Q: What does PBEsol give for V2Re3CoGa2 (R3m)?
A: The density of states within about 0.2 eV of the Fermi energy is 0.632 states/eV per atom.

Q: What does r2SCAN give for C6HfNbTi4 (P3m1, trigonal)?
A: The density of states within about 0.4 eV of the Fermi energy is 0.195 states/eV per atom.

Task: estimate the r2SCAN+D3(BJ) result for Mo3S6Se2W (Cm, monoclinic) (under 6 GPa pressure).
Answer: lattice constant a 24.29 Å, b lattice parameter 3.153 Å, cell length c 5.457 Å, ρ 6.694 g/cm³, mean nearest-neighbor separation 2.401 Å and min. Se–1NN distance 2.498 Å

Task: estimate the PBE result for MgO2Zn (Cm, monoclinic) (+4.5% [010] uniaxial strain, lateral dimensions fixed).
Answer: mean nearest-neighbor separation 2.014 Å, min. O–1NN distance 2.006 Å and longest O bond length in the first coordination shell 2.056 Å

Q: What does LDA (VWN) give for a freestanding sheet of GeSb2Se2Te2 (under an in-plane biaxial strain of +3.6%) (remark: doubtful: the gap is so narrow that the bands may be crossed or inverted)?
A: The computed E_g^dir is 0.346 eV.

Task: estimate the PBEsol result for InAlN2 (R-3m).
Answer: lowest zone-centre optic mode frequency (negative when imaginary) 184.7 cm⁻¹

Q: What does PET-OMat-S (machine-learned potential) give for CsCl-type AlNi (biaxially strained by -1.6% in the (111) plane)?
A: The strain energy E_s is 7.138 meV atom⁻¹ and the mean biaxial stress (tension positive) is -6.089 GPa.

Q: What does SevenNet-l3i5 (machine-learned potential) give for Al3Cu5 (P-6m2, hexagonal)?
A: The formation energy is -0.14 eV/atom.

Task: estimate the PET-MAD-S 1.6+D3(BJ) (machine-learned potential) result for Al2Ga4P3As3 (P1) (-2% uniaxial strain along [010]).
Answer: volume per atom 21.0 Å³ per atom

Task: estimate the MACE-MPA-0 (machine-learned potential) result for Cd2Rh (P4/mmm, tetragonal) (+1.6% equibiaxial strain in (001), other strain components zero).
Answer: lowest zone-centre optic mode frequency (negative when imaginary) 81.07 cm⁻¹

Task: estimate the LDA result for HgMnTe2 (R3m, rhombohedral) (remark: not the ground state).
Answer: net magnetization 1.23 μB/atom

Q: What does PBE+D3(BJ) give for GeSSe (P-3m1, trigonal)?
A: The density of states within about 0.2 eV of the Fermi energy is 0.203 states/eV per atom, the modulus of rigidity (Hill average) is 20.55 GPa, the E_VRH is 52.46 GPa, the elastic tensor component C11 is 122.3 GPa, the elastic tensor component C12 is 49.38 GPa and the elastic tensor component C13 is 15.19 GPa.

Q: What does PBEsol give for LaMnSi2 (Cmcm, orthorhombic)?
A: The longest La bond length in the first coordination shell is 3.299 Å.

Q: What does PBEsol give for In4S3Se (Pm, monoclinic)?
A: The lowest zone-centre optic mode frequency (negative when imaginary) is 39.20 cm⁻¹.

Task: estimate the PET-OMat-S (machine-learned potential) result for As4Ga5P (R3m, rhombohedral).
Answer: formation energy -0.34 eV/atom

Q: What does PBEsol give for Cs2Pt3S2Se2 (Fmm2, orthorhombic) (+3% [100] uniaxial strain)?
A: The computed E_g^dir is 1.461 eV.